First-principles data

Crystal & Symmetry & Theory & ΔH_f [eV atom⁻¹] \\
\hline
Cs2K3Zn5As5 & Amm2 & r2SCAN+rVV10 & -0.6 \\